Calculated properties

## gaseous CHF2Br, name: bromodifluoromethane
ωB97M-V//ωB97X-D3(BJ) results
change in the cation's energy on relaxing from the neutral's geometry: -0.41 eV

## beta-silicon nitride, point defect P(N), 6h N site, charge +1, 1 unpaired electron, no free-carrier scattering, 1e20 defects/cm³, 300 K, relaxation-time approximation
HSE06 (partly with r2SCAN force constants) + T-matrix and Boltzmann transport results
remark: the same calculation in r2SCAN missed its lab check on dopants that give free carriers; the defect's scattering is probably a little low; leaves out scattering by the defect's spin or reorientation; this method makes the pure crystal's conductivity far too high
phonon frequency (below which 50% of the heat is carried): 4.2 THz
phonon mean free path (below which 50% of the heat is carried): 91 nm

## 2L PtS2 with antiparallel AbC-AcB stacking order, under a vertical pressure of 4 GPa, sites lettered from the bottom, anions in capitals
HSE06 on r2SCAN+rVV10 geometries results
remark: not checked against measurements
calculated band gap: 1.65 eV

## Ti2InC MAX phase
DFT-HSE06 results
remark: not checked against measurements
ballistic conductance per area (across the (0001) plane): 0.134 ×10¹⁵ S/m²
ballistic conductance per area (across the (10-10) plane): 0.465 ×10¹⁵ S/m²
ballistic conductance per area (across the (11-20) plane): 0.435 ×10¹⁵ S/m²
ballistic conductance per area (across the (10-11) plane): 0.459 ×10¹⁵ S/m²
ballistic conductance per area (mean over all planes): 0.376 ×10¹⁵ S/m²

## RhSi(010) surface (MnP prototype) with one chlorine adatom per simulation cell, 142 Å² surface cell
DFT-r2SCAN results
mean Si-Cl bond length between added atoms and the substrate: 2.10 Å

## amorphous ternary oxide containing indium and zinc in a mole ratio of 1 to 1, O atom (bonded to 2 In and 1 Zn; 3.55 Å from the defect) at an O vacancy holding one H (charge +1; as H on metal; the missing O was bonded to 3 In and 1 Zn; nearest metals Zn at 2.0 Å, In at 2.2 Å, In at 2.2 Å, In at 2.7 Å and Zn at 3.3 Å)
DFT-r2SCAN results
remark: such values missed their lab check; a learned potential made the glass; the sign means little, as η is near 1
quadrupole coupling C_Q of ¹⁷O: 3.65 MHz
field-gradient asymmetry η: 0.98

## LiNbO3-type lithium tantalate, point defect Mo(Li)
DFT-r2SCAN results
distance from the Mo atom to its nearest neighbour, O (charge +2): 2.10 Å
displacement of the Mo atom from the lattice site (charge +2): 0.18 Å
distance from the Mo atom to its nearest neighbour, O (charge +1): 2.13 Å
displacement of the Mo atom from the lattice site (charge +1): 0.37 Å
distance from the Mo atom to its nearest neighbour, O (charge -1): 2.18 Å
displacement of the Mo atom from the lattice site (charge -1): 0.46 Å

## initially clean Ru(0001) after adsorption of 1.3 H atoms per nm², reaction H(g) → H(surface), 0.76 nm² cell
rev-vdW-DF2//r2SCAN+rVV10 results
remark: r2SCAN+rVV10 missed its lab check
mean reaction energy (from zero up to this coverage): -3.02 eV

## the gas-phase reaction N2H4 → 2 NH2
a collision-limit estimate on ωB97M-V//PBE0-D3(BJ) with Lindemann falloff results
remark: not checked against measurements
log10 of an upper bound on the rate constant in s⁻¹ (300 °C, in 100 Pa of N2): -11.6

## CuAl (#12), (0 0 1) surface plane, outer planes as cut: Al/Cu/Cu/Al2Cu at depths of 0.0/1.2/1.3/2.6 Å, axes: 12.1 × 4.1 × 6.9 Å
RPBE//rev-vdW-DF2 results
remark: not checked against measurements
surface energy (at mid-range chemical potentials): 1.57 J/m²

## Mo3Si (trimolybdenum silicide) (#223), (2 1 0) surface plane, outer planes as cut: Mo/Si/Mo/Mo4Si at depths of 0.0/0.5/1.1/1.6 Å
rev-vdW-DF2 results
remark: not checked against measurements
work function: 4.30 eV

## substitutional H_O defect at the (010) 180° domain wall of Pca2_1 HfO2, with the tetragonal pattern kept and the polar layers in register, charge +1, defect at (0.25, 0.75, 0.25) of the non-polar parent's cell, 3-fold O site, one defect per 53 Å² of wall, wall moving with oxygen staying in its cation tetrahedron
HSE06 on r2SCAN+rVV10 geometries results
remark: not checked against measurements; uncorrected for its images' field, which can attract the wall
barrier for the wall to step through the defect (easier direction): 0.136 eV
barrier for the wall to step through the defect (harder direction): 0.136 eV
highest overall climb for the wall to pass the defect (easier direction): 0.300 eV
highest overall climb for the wall to pass the defect (harder direction): 0.306 eV

## clean ruthenium (0001) versus OH-terminated amorphous Al2O3 (7.2 OH/nm²), initial uptake of trimethylaluminium after the inhibitor acetic acid (100 Pa; a full layer wherever it stays), precursor at 10 Pa
transition-state theory on r2SCAN+rVV10 (no better than guessing on published processes) results
remark: this method missed its lab check on sticking probabilities; first steps on ideal surfaces, not a film's selectivity; one patch of a glass that a learned potential made; the limits are for a further step that takes 1 s or no time; the slab has a lower form; this approach missed its lab check on selectivity; uptake on Al2O3 is rough; uptake on Ru(0001) may be too low
lower limit of log10 of the uptake rate on Ru(0001) over that on Al2O3 (150 °C): -14.2
upper limit of log10 of the uptake rate on Ru(0001) over that on Al2O3 (150 °C): -8.4

## monoclinic zirconia, point defect Mg(Zr), charge -1, spin 1/2, about C1 symmetry, nucleus: Zr with 7 O at 2.03 to 2.25 Å, 2.2 Å from the atom with the most spin
DD-PBE0 on HSE06 geometries results
remark: this charge is never the stable one
quadrupole coupling eQVzz/h of ⁹¹Zr: 16.0 MHz
net spin on the atom (in its Voronoi cell): -0.013 electrons

## gas-phase ion-pair formation e⁻ + RhCp(N2) → RhCp⁻ + N2⁺ + e⁻
B2GP-PLYP-D3(BJ)//ωB97X-D3(BJ) results
remark: not checked against measurements; a ground state's spin is unsure
thermochemical threshold energy at 0 K: 15.86 eV

## Al8Mo3 (C2/m), Cl on Al's site, the 4i Al site whose nearest neighbor is Al at 2.65 Å, cell with β = 101°
LAK + defect scattering theory results
remark: not checked against measurements; only the initial slope, as a whole at.% may add far less; may not be converged with the cell's size
residual resistivity in the dilute limit (averaged over directions): 6650 μΩ cm per at.%

## low-density non-crystalline InGaZnO4 (mass density 5.53 g/cm³), O atom (bonded to 2 In, 1 Ga and 1 Zn at 1.89 to 2.26 Å), defect-free, quenched sample 7
HSE06 on r2SCAN geometries results
remark: such values missed their lab check; a learned potential made the glass
quadrupole coupling C_Q of ¹⁷O: -2.25 MHz

## gas-phase dissociative electron attachment e⁻ + SeH(OMe) → Se(OMe)⁻ + H
PBE0-D3(BJ)//ωB97X-D3(BJ) results
remark: not checked against measurements
thermochemical threshold energy at 0 K: 1.11 eV

## α-cristobalite SiO2(101) with 4.9 Q3 silanols (single Si-OH) per nm², reaction O-SiH2(NHtBu)* + NH3 → O-SiH2(NH2)* + tBuNH2 (co-reactant's ligand exchange; following O-H* + SiH2(NHtBu)2 → O-SiH2(NHtBu)* + tBuNH2; the grafted Si is bonded to one O of the surface), 1.63 nm² cell
RPBE//r2SCAN+rVV10 results
remark: r2SCAN+rVV10 missed its lab check on barriers; a higher saddle may lie on the way; a lower path may exist; the by-product is still bonded
reverse barrier (from the adsorbed products): 0.30 eV

## Si(111) with one H on each top Si atom, etch step (*Si)SiH(OH)2 + H(g) → *Si• + SiH2(OH)2(g) (H• breaking the last Si-Si back bond), 1.15 nm² cell
RPBE//r2SCAN+rVV10 results
remark: r2SCAN+rVV10 missed its lab check on barriers; no saddle was found; semilocal DFT tends to lower or remove radicals' barriers
overall barrier (largest rise from any state to a later one, desorption included): 0.00 eV

## Ru-substituting Ti at the [001] symmetric tilt Σ5 (310) grain boundary in CsCl-type RuAl, one solute atom per 0.84 nm²
DFT-r2SCAN results
remark: not checked against measurements
Rice-Wang change in the work of separation per solute atom (negative if embrittling) (solute at its most stable site on either fracture surface): -0.61 eV
change in the work of separation per area (solute at its most stable site on either fracture surface): -0.12 J/m²
free-surface segregation energy from a substitutional site in bulk RuAl (negative if bound) (solute at its most stable site on either fracture surface): -2.11 eV

## 4H-silicon carbide (#186), N(i)–N(i), 4H polytype, charge +1, spin 1/2, about C1 symmetry, nucleus: Si with 4 C at 1.85 to 1.90 Å, 2.78 Å from the atom with the most spin
DFT-HSE06 results
remark: this charge is never the stable one
net spin on the atom (in its Voronoi cell): 0.066 electrons
net s spin on the atom (in its PAW sphere): 0.012 electrons
net p spin on the atom (in its PAW sphere): 0.041 electrons
net d spin on the atom (in its PAW sphere): 0.008 electrons

## rutile SnO2 (P42/mnm), F on O's site next to Ga on Sn's site, charge 0, atom: Ga with 5 O at 1.91 to 2.00 Å and 1 F at 2.29 Å, part of the defect
PBEsol ΔSCF on r2SCAN geometries results
remark: such values missed their lab check, which had only other elements
core-level Ga 2p binding-energy shift (relative to Ga on Sn's site at charge -1): 0.67 eV

## amorphous ternary oxide containing gallium and zinc in a mole ratio of 5 to 1, Ga atom (neighbours O at 1.82, 1.83, 1.87 and 1.88 Å; nearest metal Ga at 2.97 Å; 4.37 Å from the defect) at an O vacancy (charge +1; the missing O was bonded to 3 Ga; nearest metals Ga at 1.8 Å, Ga at 1.9 Å, Ga at 2.9 Å, Zn at 3.7 Å and Ga at 3.7 Å)
LAK on r2SCAN geometries results
remark: not checked against measurements; a learned potential made the glass; the isotropic part lacks core polarization; this form is never the stable one in HSE06
isotropic ⁶⁹Ga hyperfine coupling: 53.1 MHz
principal ⁶⁹Ga hyperfine value (smallest in size): 50.1 MHz
principal ⁶⁹Ga hyperfine value (middle in size): 50.4 MHz
principal ⁶⁹Ga hyperfine value (largest in size): 59.0 MHz

## Si dangling bond (backed by three N) near the interface of SiO2 on Si3N4 (model 2), 2.4 Å into the amorphous Si3N4 from interface 2
DFT-HSE06 results
remark: one site in one model; this method missed its lab check
transition level above valence band of amorphous Si3N4 (+1/0): 1.12 eV
transition level below conduction band of amorphous Si3N4 (+1/0): 3.33 eV
transition level above valence band of amorphous SiO2 (+1/0): 3.73 eV
transition level below conduction band of amorphous SiO2 (+1/0): 3.74 eV
transition level above valence band of amorphous Si3N4 (0/-1): 2.55 eV
transition level below conduction band of amorphous Si3N4 (0/-1): 1.89 eV

## wurtzite AlN co-doped with Zn (8.33% of cation sites) and Si (8.33% of cation sites), (0001) film at +1% biaxial strain, one quasi-random Al40Zn4Si4N48 cell, uniform polarization reversal through the layered hexagonal structure
DFT (LDA) results
remark: not checked against measurements
switching barrier: 351.1 meV per formula unit
energy of the reversed state relative to the start, with the dopants left in place: 0.6 meV per formula unit
spontaneous polarization (half the charge switched along c): 132.8 μC/cm²

## O-vacancy center plus extra H in the near-interface region of the HfO2/Si(001) structure, 0.3 Å into the amorphous HfO2 from interface 1, the upper (001) face of Si against HfO2
DFT-r2SCAN results
remark: one site in one model; the defect moves or rebonds away from this site; a nearby site is lower; the passivant doesn't stay bonded at the defect; includes a wider rearrangement of the stack; not checked against measurements
binding energy (positive if bound) relative to a free H atom (Fermi level at the VBM of Si): 4.31 eV
binding energy (positive if bound) relative to a free H atom (Fermi level at mid-gap of Si): 3.17 eV

## Si(110)/SiO2/HfO2 stack, Hf atom (bonded to 6 O at 1.96 to 2.17 Å; 1.4 Å into the amorphous HfO2 from the SiO2/HfO2 interface nearest the channel's lower face) in a stack
DFT-HSE06 results
remark: one small model of the interface
intrinsic-atomic-orbital (IAO) charge of Hf (ground state): 1.58 e

## (110) surface of Mo
r2SCAN+rVV10 results
work function: 4.75 eV

## gaseous RhBr4⁺, singlet, cation of: rhodium tetrabromide
r2SCAN-D4//ωB97X-D3(BJ) results
electronic energy of the triplet relative to the singlet: 1.11 eV
electronic energy of the quintet relative to the singlet: 1.17 eV

## F occupying the oxygen site in amorphous 1:4:1 In-Ga-Zn oxide, at an O site originally bonded to Ga at 1.81 Å, Ga at 1.91 Å, In at 2.12 Å
HISS results
remark: a learned potential made the glass; not checked against measurements; one site in one model
reaction energy of filling the O vacancy (negative if favourable) (from ½F2, charge 0 when empty and +1 when filled, Fermi level at the conduction band minimum): -5.05 eV
reaction energy of filling the O vacancy (negative if favourable) (from ½F2, charge +2 when empty and +1 when filled, Fermi level at the conduction band minimum): -4.73 eV

## gas-phase dissociation FeCpH(CO)2 → FeCp(CO)2 + H
ωB97M-V//ωB97X-D3(BJ) results
remark: not checked against measurements
bond dissociation energy at 0 K: 2.61 eV